Simulation summary

Calculations on monoclinic Al2GaCa2 [C2/m] with PBEsol yield a formation energy per atom of -0.35 eV per atom. With rev-vdW-DF2, we obtain for a nanosheet of triclinic PtTeCl2 [P-1] (1L nanosheet) (remark: doubtful) a reciprocal of the direction-averaged inverse hole effective mass of 1.688 m₀. Calculations on a Mg-for-Li substitution (MgLi) in rhombohedral BiTlLi2Cl6 [R-3] (on 1 of 6 sublattice sites) with HSE06 yield a ΔE_sub of 0.51 eV. Calculations on an Au-for-Rh substitution (AuRh) (next to 5 Rh and 7 Ru) in monoclinic Rh7Ru5 [P2/m] (on 1 of 14 sublattice sites) with r2SCAN yield a DOS near EF (about ±0.4 eV) of 1.043 states/eV per atom. With PBEsol, we obtain for a neutral vacancy on the Ti sublattice (VTi) (site 1 of 2) in orthorhombic Ti2WNbO8 [Cmm2] (24 atoms per supercell) a DOS near EF (about ±0.4 eV) of 0.285 states/eV per atom. Calculations on a Ga-for-Zn substitution (GaZn) in tetragonal ZnSc2Mg [P4mm] (on 1 of 8 sublattice sites) with HSE06 yield a ΔE_sub of -0.48 eV. With r²SCAN+D4, we obtain for the monoclinic Hg4BeTe5(0 1 0) surface [Cm] (8.9 Å thick) (remark: doubtful: it includes the strain energy of another functional's geometry) an E_surf of 0.23 J/m2. With WC, we obtain for the bcc Ta(0 0 1) surface (14.8 Å thick) a vacuum work function of 3.86 eV. When it is measured, the work function is 4.15 eV (single crystal, (001) face). Calculations on the GaLiSi2O6 clinopyroxene(0 0 1) surface [C2/c] (9.9 Å thick) with LDA yield a valence band maximum below the vacuum level of 6.62 eV. With HSE06, we obtain for monoclinic Pb3S2I2 [C2/m] a calculated min. direct gap of 2.088 eV. Calculations on monoclinic Ta4C2Se3S [Pm] with OFR2 yield a DOS near EF (about ±0.4 eV) of 0.228 states/eV per atom. Calculations on orthorhombic CdZn3Be4S2Te6 [Fmm2] with PBEsol yield a cell volume per atom of 23.3 A^3/atom.